Computed values

## orthorhombic FeNiB$_{2}$ in Pmn2$_{1}$, (100) surface plane, film 6.1 angstroms in thickness
RPBE results
remark: doubtful: it includes the strain energy of another functional's geometry
surface energy γ: 2.86 J/m2

## zinc-blende ZnO
rigid-ion Morse (force field) results
Voigt–Reuss–Hill shear modulus: 37.99 GPa
isotropic Young's modulus in the Voigt–Reuss–Hill (VRH) scheme: 105.2 GPa
C$_{11}$: 171.8 GPa
C$_{12}$: 141.4 GPa
C$_{44}$: 68.87 GPa
experimental value: ZnO (P63mc): Young's modulus = 123.5 GPa (ceramic, pore-free); ZnO (wurtzite, P63mc): shear modulus = 44 GPa (ceramic)

## NbMoReS$_{6}$, neutral sulfur vacancy (next to 2 Mo and 1 Nb) in a sheet, simulation box of 27 atoms
r2SCAN results
vertical height h between the lowest and highest atoms: 3.186 Å
average displacement of first-nearest-neighbor atoms away from the defect site: -0.016 Å
maximum atomic displacement in the host lattice: 0.074 Å

## alpha-Ti in P63/mmc, (0001) surface, 13.9 Å film
PBEsol results
remark: doubtful: it includes the strain energy of another functional's geometry
surface energy γ: 2.26 J/m2
experimental value: Ti (P63/mmc): mean surface energy = 1.7 J/m²

## monoclinic In$_{3}$GaAs$_{4}$ in Cm, (010) surface plane, film 10.6 angstroms in thickness
PBEsol results
surface energy γ: 0.55 J/m2

## trigonal Ge$_{5}$Si in P3m1, (11$\bar{2}$0) surface plane, H-capped slab of thickness 4.0 Å
PBE results
E$_{surf}$ with the bulk solid and H$_{2}$ molecules as reference states: 0.283 J/m2

## RhCo2 in P3m1
PBE results
N(E) within ~0.4 eV of E$_{F}$: 1.124 states/eV per atom
spin polarisation of the electronic states near the Fermi level: -20.97 %
largest on-site spin moment: 1.863 μB

## tetragonal TiNbO$_{4}$ in I$\bar{4}$m2, (100) surface plane, film 5.9 angstroms in thickness
LDA results
WF: 3.87 eV

## orthorhombic LaZnPt$_{4}$ in Cmmm
PBEsol results
atomic volume: 17.9 Å3/atom

## CrB-type ZrSi
LDA results
N(E) within ~0.4 eV of E$_{F}$: 0.335 states/eV per atom

## ScAlO3 in R3c, (11-20) surface, 7.6 Å film
PBE results
remark: doubtful: it includes the strain energy of another functional's geometry
surface energy γ: 1.48 J/m2

## rhombohedral MgHgS$_{2}$ in R3m, neutral sulfur vacancy (next to 1 Hg and 3 Mg), vs. pure elements, 28 atoms/cell
PBE results
remark: doubtful: it includes the strain energy of another functional's geometry
ΔE$_{f}$: 2.01 eV